| Crystal | Case | Theory | Remark | Result |
|---|---|---|---|---|
| gaseous H2CN | name: methaniminyl radical | ωB97M-V without VV10//ωB97X-D3(BJ) | not checked against measurements | electronic contribution to the mean static polarizability 3.04 Å3 |
| gaseous B(OH2) | name: aquaboron | ωB97M-V//ωB97X-D3(BJ) | the neutral has a lower form | cation relaxation energy (E_relaxed − E_neutral geometry) -0.26 eV |
| 3C-silicon carbide | Cr substitutional on Si, neutral, 2 unpaired electrons, 1e20 defects/cm³ | PBEsol (partly with r2SCAN force constants) + T-matrix and Boltzmann transport | the same calculation in r2SCAN missed its lab check; leaves out scattering by the defect's spin or reorientation; may not be converged in the phonon mesh; from a small supercell, whose images affect the defect strongly | lattice thermal conductivity (LTC) at T = 200 K 411 W/(m K); lattice thermal conductivity (LTC) at T = 400 K 196 W/(m K); lattice thermal conductivity (LTC) at T = 600 K 134 W/(m K) |
| ZrO2:(La,Cl) in the polar Pca2₁ phase, 3.12% cation-site La and 1.56% anion-site Cl | stress-free, one quasi-random Zr31LaO63Cl cell | r2SCAN+rVV10 | - | ε_r^S (static, mean) 25.7; static dielectric constant for E ∥ a (long axis), clamped cell 22.0; clamped static relative permittivity along b 27.8; ε_33^S (static, polar axis c) 27.2 |
| (101)-oriented alpha-cristobalite SiO2 with 4.9 Q3 Si-OH surface sites per nm² | band of the O-H stretch of weakly hydrogen-bonded OH bonded to Si (one mode per cell) at the reacting site after the step O-H* + GaMe3 → O-GaMe2* + CH4, 1.6 nm² cell | rev-vdW-DF2 | the product may have lower forms | mean bond distance of the stretching bonds 0.986 Å |
| GaN (P63mc) with Ge on 2.78% of the Ga sites (1.2×10²¹ cm⁻³) | periodic array of neutral dopants, at the undoped r2SCAN lattice, no spin-orbit coupling | LAK on r2SCAN geometries | not checked against measurements | zone-folding-corrected Fermi velocity ratio v_F(doped)/v_F(undoped band) 1; Fermi-surface spectral weight of the unfolded band 96 %; relative Ge weight in the band's Fermi-surface states 3.1 %; percentage contribution of the replaced atom to the undoped band at the Fermi level 1.0 % |
| GaN (wurtzite), Zn content 8.33% and Nb content 4.17% of cation sites | stress-free, one quasi-random Ga42Zn4Nb2N48 cell | DFT (PBEsol) | not checked against measurements | longitudinal acoustic velocity along c (open circuit) 7.64 km s⁻¹ |
| gas-phase dissociative electron attachment e⁻ + MeN=CH2 → CH2NCH2 + H⁻ | parent molecule: N-methylmethanimine | B2GP-PLYP-D3(BJ)//ωB97X-D3(BJ) | not checked against measurements | thermochemical threshold at 0 K 3.19 eV |